First-principles data

We ran RPBE ΔSCF on r2SCAN+rVV10 geometries on a surface Al atom (bonded to 7 Al, and to Cl and Ti of the adsorbate; 0.2 Å above the adsorbate-free surface's top heavy atom) beside the adsorbed product of the step TiCl4 → TiCl3* + Cl* on clean (111) surface of aluminum (areal coverage of 0.91 per square nanometer) (remark: its lab check passed, but had no case like this; the product may have lower forms) and found that its core-level Al 2p3/2 binding energy (from the Fermi level, calibrated to one measured line) is 73.08 eV and its core-level Al 2p3/2 binding-energy shift (relative to the substrate's own line) is 0.43 eV.
When the band of the bend of CH bonded to two C and two Mo (mixed with the C-C stretch of CH bonded to two C and Mo; skeletal bend at CH bonded to two C and two Mo; the 2nd highest in wavenumber of 3 such; one mode per cell) at the reacting site after the step aniline → NHPh* + H* (aniline dissociates at a bond to H) on clean (110) surface of molybdenum (cell covering 1.1 square nanometres) is calculated with GGA-PBEsol (remark: such values missed their lab check in r2SCAN+rVV10; the product may have lower forms), the harmonic wavenumber is 874 cm-1.
When the aqueous cleavage of the Si-O bond of SiH(SiH3)2-OH (a cluster model of silicon) by acid hydrolysis with H3O⁺ (3 further explicit waters, etchant at 1 mol/L, associative path) is calculated with LC-ωPBE-D3(BJ)/SMD//B3LYP-D4 (remark: this method missed its lab check; probably too high, as the hydronium must stay beside the bond), the Gibbs energy of the reactant complex relative to the separated reactants (25 °C) is 28.8 kJ/mol, the Gibbs energy of the first transition state relative to the separated reactants (Si-O forms and H transfer, 25 °C) is 54.6 kJ/mol, the Gibbs energy of the intermediate relative to the separated reactants (adduct, 25 °C) is 43.6 kJ/mol, the Gibbs energy of the second transition state relative to the separated reactants (Si-O breaks and H transfer, 25 °C) is 53.9 kJ/mol and the Gibbs energy of the product complex relative to the separated reactants (25 °C) is 30.4 kJ/mol.
When a lone Pb ad-atom directly on GaN(101̄0), with no layer in between is calculated with transition-state theory on r2SCAN+rVV10 (remark: this method missed its lab check on barriers; the program warned about an electronic state; assumes that the spin changes freely along the path), the rate per path of hopping in the second easiest direction (25 °C) is 7.6e-08 s⁻¹, the rate per path of hopping in the second easiest direction (100 °C) is 0.00061 s⁻¹, the rate per path of hopping in the second easiest direction (250 °C) is 17 s⁻¹ and the rate per path of hopping in the second easiest direction (400 °C) is 5100 s⁻¹.
When a C atom (in C10H14IrO4; bonded to H and 2 C; C-C 1.40 Å) of the adsorbed product of the step O-H* + Ir(acac)3 → O-Ir(acac)2* + Hacac on hydroxylated α-Al₂O₃(0001) surface with 15.3 bridging OH groups per nm² (areal coverage of 0.73 per square nanometer) is calculated with r2SCAN ΔSCF on r2SCAN+rVV10 geometries (remark: not checked against measurements; the product may have lower forms), the core-level C 1s binding-energy shift (relative to C bonded to H and 2 C in gaseous Ir(acac)3) is -0.79 eV and the initial-state part of the C 1s shift (relative to C bonded to H and 2 C in gaseous Ir(acac)3) is -0.07 eV.
When the etch step (*Si)2(*SiH)SiH + Br(g) → (*Si)2(*SiH)Si• + HBr(g) (Br• taking H) on Si(100)-(2×1), with one H on each dimer atom (1.18 nm² cell) is calculated with HSE06-D3(BJ)//r2SCAN+rVV10 (remark: not checked against measurements; the product is barely a minimum; without the halogen atom's spin-orbit coupling), the reaction energy (from the separated reactants to the adsorbed products, before desorption) is -0.85 eV.
When Tc substituting for Ge (TcGe) in tetragonal germanium dioxide (charge 0, spin 3/2, about D2h symmetry, nucleus: O with 3 Ge at 1.88 to 1.91 Å, 3.93 Å from the atom with the most spin, mean of 8 alike) is calculated with PBEsol on HSE06 geometries, the isotropic ¹⁷O hyperfine coupling a is -0.95 MHz, the axial ¹⁷O hyperfine coupling b (A∥ = a + 2b) is -0.30 MHz, the quadrupole coupling eQVzz/h of ¹⁷O is 7.78 MHz and the net spin on the atom (in its Voronoi cell) is 0.003 electrons.
When the reaction Sc* + BCl3(g) → [1 B in Sc's place]* + ScCl3(g) at a top Sc atom (originally bonded to 5 O) on clean bixbyite Sc₂O₃(111) (simulation cell with a 1.67 nm² cross-section parallel to the surface) is calculated with HSE06-D3(BJ)//r2SCAN+rVV10 (remark: not checked against measurements), the reaction energy of the conversion is 1.53 eV.
We ran ωB97X-D3(BJ) on gaseous CH3Si(CH3)2GeH3 and found that its dipole moment is 1.54 D.
When the reaction IrCp(CO)* → Ir(Cp)* + CO* on Ir(211) is calculated with harmonic transition-state theory on r2SCAN+rVV10//rev-vdW-DF2 (remark: the same calculation in rev-vdW-DF2 missed its lab check on barriers; an adsorbate's ring lies on the surface, and has nearly left its metal), the log10 of the forward rate constant in s⁻¹ (200 °C) is 7.1, the log10 of the forward rate constant in s⁻¹ (300 °C) is 8.1 and the log10 of the forward rate constant in s⁻¹ (400 °C) is 8.9.
We ran r2SCAN+rVV10 on the reaction Y-O + NH3 → Y-NH2 + H-O of one molecule with one Y-O bond in amorphous Y2O3 (at the bond with the lowest transition state found) (remark: barely checked against measurements; a learned potential made the glass; probably about 0.2 eV too low, to judge by coupled cluster on molecules; the search is unsure in glasses with a metal; the attacked bond doesn't fully break) and found that its activation barrier (from the molecule's lowest state beside the bond) is 0.10 eV.
We ran optB88-vdW//rev-vdW-DF2 on the elementary step *CH₃C(CH₂)NH₂ → *CH₂C(CH₂)NH₂ + *H on the Ni/Si-terminated (010) facet of NiSi in the cell setting with b < a < c (remark: not checked against measurements) and found that its reaction energy (each species adsorbed separately) is 0.24 eV.
When a defect pair of S substituting for C and the Si vacancy (SC–VSi) in 4H-silicon carbide (4H polytype, charge 0, spin 1, on the hexagonal site of C and the hexagonal site of Si, about Cs symmetry, nucleus: Si with 4 C at 1.83 to 1.91 Å, 1.83 Å from the atom with the most spin, mean of 2 alike, the lower in isotropic coupling's size of 2 such) is calculated with PBEsol on HSE06 geometries (remark: the isotropic part lacks core polarization), the isotropic ²⁹Si hyperfine coupling a is 8.45 MHz and the axial ²⁹Si hyperfine coupling b (A∥ = a + 2b) is -0.41 MHz.
When the gas-phase formation of Mo(SiCl₃)Cl₃ and SiCl₄ from MoCl₄ and Si₂Cl₆ by silylation is calculated with ωB97M-V//ωB97X-D3(BJ) (remark: not checked against measurements), the reaction enthalpy at 298 K is -28.0 kJ/mol, the Gibbs energy of reaction at 100 °C and 1 bar is -26.7 kJ/mol, the Gibbs energy of reaction at 200 °C and 1 bar is -26.5 kJ/mol, the Gibbs energy of reaction at 300 °C and 1 bar is -26.4 kJ/mol and the Gibbs energy of reaction at 400 °C and 1 bar is -26.3 kJ/mol.
When the reaction AsH3(g) → AsH2* + H* (dissociative adsorption; AsH2 goes to the In atom and H to the Sb atom) at two bonded surface atoms (bare In and bare Sb) on adsorbate-free InSb(110) (cell cross-section 1.80 nm² parallel to the surface) is calculated with ωB97M-V//r2SCAN+rVV10 (remark: r2SCAN+rVV10 missed its lab check on barriers), the activation barrier (from the adsorbed state) is 1.54 eV, the transition-state energy (relative to the separated reactants) is 0.95 eV and the reverse barrier is 1.18 eV.
We ran optB86b-vdW on r2SCAN geometries on Pt diffusion by exchange with a vacancy in titanium diboride (P6/mmm) (at a Ti lattice site with a paired Ti vacancy, rich limits bounded by the pure elements or by spontaneously forming vacancies, no competing compounds included) (remark: the same calculation in r2SCAN missed its lab check; may not be converged with the cell's size; diffusion in real samples may be far faster) and found that its activation energy of diffusion with equilibrium vacancies (Ti-rich) is 9.86 eV and its activation energy of diffusion with equilibrium vacancies (B-rich) is 6.57 eV.
When the surface reaction CH₃CH(CH₂)N_ads → CH₃CH(CH)N_ads + H_ads on CoSi₂(110), Co/Si termination is calculated with RPBE//rev-vdW-DF2 (remark: not checked against measurements), the reaction energy (each species adsorbed separately) is 0.14 eV.
When O on As's site at the coherent twin boundary on (111) in BAs (F-43m) (a rotation twin, charge +1) is calculated with HSE06 on r2SCAN geometries (VASP) (remark: not checked against measurements; uncertain by about 0.005 eV from the potential step across the fault), the segregation energy (on the site nearest the fault plane, negative if bound, from the side of the polar fault on which the guest's energy is lower) is 0.012 eV.
We ran r2SCAN ΔSCF on an added O atom (bonded to 6 Ti at 2.17 to 2.21 Å; 4.3 Å into the electrode from the electrode's outer plane) at O on N's site (4.3 Å into the electrode from the electrode's outer plane) in a stack of TiN(001)/amorphous Al₂O₃/TiN(001) with an excess of 5.2 O atoms nm⁻² (remark: atoms' shifts narrowly missed their lab check; one small model of the interface; the stack has a lower, rebuilt form; the shift's zero is unsure by a few tenths of an eV; includes this model's interface dipole) and found that its core-level O 1s binding-energy shift (relative to the mean line 3 to 5.5 Å from the metal in the amorphous Al2O3 without the defect) is 0.81 eV.
We ran r2SCAN+rVV10//rev-vdW-DF2 on the reaction Al(iPr-amd)(CH3)2* → Al(iPr-amd)(CH3)* + CH3* on Al/Cu-terminated θ-CuAl2(101) (iPr-amd: N,N'-diisopropylacetamidinate) (remark: this method puts whole depositions too far uphill) and found that its reaction energy (each species adsorbed separately) is -0.75 eV.
We ran rev-vdW-DF2 on outward diffusion of O at the W(100) surface (1.2 O atoms/nm², from its most stable site 2.15 to 4.3 Å deep to that up to 2.15 Å deep) (remark: this method missed its lab check) and found that its overall barrier (without zero-point energy) is 0.11 eV, its zero-point correction to the barrier is -0.02 eV and its rate prefactor (300 °C) is 6.8e+12 s⁻¹.
When Hg on Mg's site in MgO (Fm-3m) (net spin 2 μB at charge +2 and 1 μB at charge +1) is calculated with HSE, the mass-weighted displacement ΔQ between the charge states (+2/+1) is 1.20 amu^½ Å and the largest displacement of an atom between the charge states (+2/+1) is 0.14 Å.
When 3C-SiC (F-43m) with O on 3.12% of the C sites (1.5×10²¹ cm⁻³) (periodic array of neutral dopants, at the undoped r2SCAN lattice, site symmetry 3m, no spin-orbit coupling) is calculated with r²SCAN (remark: the same calculation in HSE06 missed its lab check; another form is close in energy, and other methods may prefer it), the optical effective mass (undoped host with as many electrons in rigid bands) is 0.413 m_e and the unscreened plasma energy (undoped host with as many electrons in rigid bands) is 3.18 eV.
We ran r2SCAN + harmonic transition-state theory on the (Ge)(O)(Si)Si dangling-bond center, with the DB on the central Si, near the SiO₂/Si₀.₅Ge₀.₅(001) interface (Si₀.₅Ge₀.₅ coherently strained to Si) (0.7 Å into the Si0.5Ge0.5 from interface 2, total charge 0, reaction: Si-H + HF → Si-F + H2) (remark: one path at one site in one model; only H's modes are counted; no tunnelling; not checked against measurements) and found that its kinetic isotope effect on the forward rate, hydrogen over deuterium (at 125 °C) is 3.2 and its kinetic isotope effect on the forward rate, hydrogen over deuterium (at 400 °C) is 2.2.